First-principles data

BaYbMnSe3 (space group Cmcm); HSE06; computed band gap 1.2 eV
Ce6ZnSi2S14 (space group P3); HSE06; computed band gap 2.7 eV [lab value: Ce6ZnSi2S14 (hexagonal, P63): band gap = 1.8 eV]
BeInAlS4 (space group I-4); HSE06; computed band gap 3.4 eV
ScFeCo (space group Imma); HSE06; computed band gap 0.0 eV
K2Bi2SnS6 (space group C2/m); HSE06; computed band gap 2.0 eV
Sr2NiPt3Sb4 (space group P-4m2); HSE06; computed band gap 0.0 eV
K3Cu(CN)4 (space group R3c); r2SCAN; computed band gap 4.4 eV
Cu5PuBr12 (space group C2/m); HSE06; computed band gap 0.5 eV